First-principles data

LiAgAl2Se4 in I-4, tetragonal by BEEF-vdW → formation energy -0.87 eV/atom
BeGeN2 in Pna21, orthorhombic, (010)-oriented surface, 5.9 Å slab by r2SCAN meta-GGA → surface energy 2.09 J/m2
BaMg2Au2 in I4/mmm, tetragonal, neutral Au self-interstitial, 25-atom cell, μi = μi(pure element) by r2SCAN-L (remark: doubtful: it includes the strain energy of another functional's geometry) → formation energy 0.82 eV
Ti5Nb3N8 in P-1, triclinic, Mo dopant on a Nb site (site 1 of 2), 1 out of 6 by MACE-MPA-0 (machine-learned potential) → substitution energy 1.52 eV
Nb5Si3 in Fmmm, Pt substituting for Nb (11-fold site), 1 in 20 by r2SCAN meta-GGA → lattice constant a 9.322 Å, lattice constant b 9.312 Å, lattice constant c 11.84 Å, mean distance from the doped site to its 11 nearest neighbours 2.872 Å, change in volume per atom -0.305 %
Y2Sc4InN7 in Imm2, orthorhombic by mBEEF → computed widest gap near the Fermi level 0.966 eV, computed gap between filled and empty levels 0.966 eV
Ta2Mo in I4/mmm, (110) surface, 9.1 Å film by SevenNet-l3i5 (machine-learned potential) → surface energy 2.10 J/m2
HC2N3 in Cmc21, orthorhombic, neutral N self-interstitial, 48-atom host supercell by DSH → computed widest gap near the Fermi level 3.605 eV, computed gap between filled and empty levels 3.605 eV, net spin moment of the cell 1 μB, largest spin moment on one atom 0.289 μB
K2ThAu2Te4 in C2/m, monoclinic, (010)-oriented surface, 9.1 Å slab by PET-OMat-S (machine-learned potential) → surface energy 0.41 J/m2
InSn3Se4 in P4/mmm, (110) surface, 5.9 Å film by HSE06 hybrid DFT → work function 4.21 eV
Ba3Sc2ZrO9 in P-3m1, trigonal, Y dopant on a Sc site, 1 out of 4 by r2SCAN meta-GGA → lattice constant a 5.973 Å, lattice constant c 7.343 Å, mean distance from the doped site to its 6 nearest neighbours 2.213 Å, change in volume per atom 2.822 %
SrMoN3 in P1, triclinic, Se dopant on a N site (site 4 of 6), 1 out of 18 by r2SCAN+D3(BJ)-ATM → substitution energy 0.83 eV
rock-salt ZnO in Fm-3m, Ca substituting for Zn, 12.5% Ca by WC → computed widest gap near the Fermi level 0.894 eV, computed gap between filled and empty levels 0.894 eV [measured: undoped ZnO (phase not stated): band gap 3.4 eV (Zn-excess phosphor)]
Zn6STe5 in Pm, monoclinic, neutral Te vacancy (site 2 of 5), 24-atom cell, μi = μi(pure element) by HSE06 hybrid DFT (remark: doubtful: it includes the strain energy of another functional's geometry) → formation energy 3.30 eV
NbVC in P3m1, S substituting for C (next to 6 V), 1 in 12 by DFT (PBEsol) → substitution energy -0.09 eV
Y2NiZn in Fm-3m, cubic, (110)-oriented surface, 7.3 Å slab by DFT (PBEsol) → work function 3.38 eV
LaGa2Ge2 in P-3m1, neutral Ge interstitial, 30-atom cell, from the pure elements by r2SCAN+D3(BJ) (remark: doubtful: it includes the strain energy of another functional's geometry) → formation energy 1.14 eV
Ba2ZnIn3Ga4 in P-4m2, tetragonal, neutral In vacancy (4-fold site), 30-atom cell, μi = μi(pure element) by PET-OMat-S (machine-learned potential) → formation energy 1.01 eV
Sr2Rh4InAs3 in C222, orthorhombic by DFT (PBEsol) → density of states within about 0.4 eV of the Fermi level 0.591 states/eV per atom
Sb4As2S3 in C2/m, monoclinic by DFT-LDA → density of states within about 0.4 eV of the Fermi level 0.195 states/eV per atom
TiTaSb in I4/mmm, tetragonal, (001)-oriented surface, 14.3 Å slab by BEEF-vdW → work function 3.74 eV
Y2PdGe in P21/m, (110) surface, 10.0 Å film by HSE06 hybrid DFT → work function 4.20 eV
Ca3ZnAl3Sn2 in P31m, trigonal, neutral Zn self-interstitial, 27-atom host supercell by DFT-LDA → density of states within about 0.4 eV of the Fermi level 0.347 states/eV per atom
CaH2ZnSiO5 in Cc, neutral H vacancy (site 2 of 2), 40-atom cell by HSE06 hybrid DFT → computed widest gap near the Fermi level 2.901 eV, computed gap between filled and empty levels 2.434 eV, net spin moment of the cell 1 μB, largest spin moment on one atom 0.352 μB